Computed values

Ba7GaBi2O2 (barium gallium bismuth oxide) in I4/mmm, no. 139
functional: PBEsol
volume: 34 Å³/atom

ZnHgSeTe in Pmn21, no. 31, +1% uniaxial strain along [100], other dimensions held
functional: r2SCAN
mean distance to the nearest neighbour: 2.574 Å
shortest distance from Hg to its first shell of neighbours: 2.693 Å
longest distance from Hg to its first shell of neighbours: 2.821 Å

Au2Pb5 in R-3m, at 1 GPa
functional: r2SCAN
lattice constant a: 4.737 Å
lattice constant c: 31.01 Å
density: 11.82 g/cm³
mean distance to the nearest neighbour: 2.973 Å
shortest distance from Pb to its first shell of neighbours: 2.916 Å
longest distance from Pb to its first shell of neighbours: 3.573 Å

HfWMn4 intermetallic in F-43m, no. 216, +4.5% uniaxial strain along [111], other dimensions held
functional: PBEsol
energy relative to the unstrained cell: 29.98 meV/atom
uniaxial stress, positive in tension: 15.78 GPa

HfMoSn2Se8 (hafnium molybdenum tin selenide) in C2/m, no. 12, -2.25% biaxial strain in the (010) plane
functional: rev-vdW-DF2
density of states within about 0.4 eV of the Fermi level: 0.501 states/eV per atom
spin polarisation near the Fermi level: 2.68 %
largest spin moment on one atom: 0.149 μB
energy relative to the unstrained cell: 6.611 meV/atom
mean in-plane stress, positive in tension: -1.929 GPa

zinc-blende BeS in F-43m, +1.5% biaxial strain in the (111) plane
functional: WC
electron effective mass: 0.37 m_e

trizinc divanadate in R-3m, no. 166, +2% biaxial strain in the (0001) plane
functional: PBEsol
energy relative to the unstrained cell: 4.789 meV/atom
mean in-plane stress, positive in tension: 3.862 GPa

Mn3CuAl4 intermetallic in Pmmm, no. 47, +2.4% biaxial strain in the (001) plane
functional: MS-B86bl
calculated band gap: 0.0 eV

Al5P3As2 in C2
functional: r2SCAN
hole mass (harmonic mean over directions): 0.330 m_e

Hf4NbN4 (hafnium niobium nitride) in I4/m, no. 87
functional: r2SCAN
formation energy: -1.7 eV/atom

Mg3Cd4S2Se5 in R3m, no. 160, +2.4% biaxial strain in the (11-20) plane
functional: SevenNet-l3i5+D3(BJ) (machine-learned potential)
volume: 21 Å³/atom

ZrTiPd2Si2 in R3m, +2.4% biaxial strain in the (11-20) plane, other dimensions held
functional: r2SCAN
onset of strong absorption (10 per μm): 1.559 eV
reflectance at 589 nm: 57.17 %
refractive index at 589 nm: 5.476
extinction coefficient at 589 nm: 3.033
refractive index at 193 nm: 1.426
extinction coefficient at 193 nm: 2.683

Sn3Zr2SSe9 in P3m1, +3% uniaxial strain along [11-20], other dimensions held
functional: rev-vdW-DF2
remark: doubtful: the gap is so narrow that the bands may be inverted
electron effective mass: 0.47 m_e

TlRb2PO4 in Imm2, no. 44
functional: r2SCAN
onset of strong absorption (10 per μm): 4.501 eV
reflectance at 589 nm: 8.353 %
refractive index at 589 nm: 1.813
extinction coefficient at 589 nm: 0.000
refractive index at 193 nm: 2.008
extinction coefficient at 193 nm: 0.942

ordered Mg0.25Zn0.75Se in P3m1, no. 156, on the lattice of MgZn3S4
functional: HSE06@PBE
calculated band gap: 3.2 eV

ZrHfSeO5 in Pm, no. 6
functional: r2SCAN+D3(BJ)
electron effective mass: 0.55 m_e

Li5AgS4 (lithium silver sulfide) in C2/m, no. 12
functional: TM
onset of strong absorption (10 per μm): 1.086 eV
reflectance at 589 nm: 25.94 %
refractive index at 589 nm: 1.778
extinction coefficient at 589 nm: 1.373
refractive index at 193 nm: 2.159
extinction coefficient at 193 nm: 0.972

AgAsF4 in Pmn21, no. 31
functional: PBEsol
volume: 13 Å³/atom

MoW3Se2Te6 in P3m1, no. 156
functional: SevenNet-0 (machine-learned potential)
remark: doubtful: it includes the strain energy of another functional's geometry
formation energy: -0.3 eV/atom

MoPt3Si5 in P3m1
functional: r2SCAN
density of states within about 0.2 eV of the Fermi level: 0.443 states/eV per atom

HgCd2S2Se in Imm2, no. 44
functional: PET-MAD-S 1.6 (machine-learned potential)
shear modulus (Hill average): 14.24 GPa
Young's modulus (Hill average): 39.30 GPa
Poisson's ratio (Hill average): 0.380
longitudinal speed of sound in a polycrystal: 3.539 km/s
transverse speed of sound in a polycrystal: 1.556 km/s
elastic Debye temperature: 174.8 K

C12H12Cl4AuN2 in P-1, no. 2, at 1.5 GPa
functional: HSE06+D3(BJ)
density of states within about 0.4 eV of the Fermi level: 0.081 states/eV per atom

WCrNi in Imma, +2% biaxial strain in the (010) plane, other dimensions held
functional: PBEsol
density of states within about 0.2 eV of the Fermi level: 1.185 states/eV per atom
energy relative to the unstrained cell: 19.18 meV/atom
mean in-plane stress, positive in tension: 12.04 GPa

MoW3Se4Te4 in Cm, no. 8, -1% uniaxial strain along [100]
functional: r2SCAN+D3(BJ)
lattice constant a: 28.01 Å
lattice constant b: 3.418 Å
lattice constant c: 5.909 Å
density: 8.843 g/cm³
mean distance to the nearest neighbour: 2.592 Å
shortest distance from Mo to its first shell of neighbours: 2.539 Å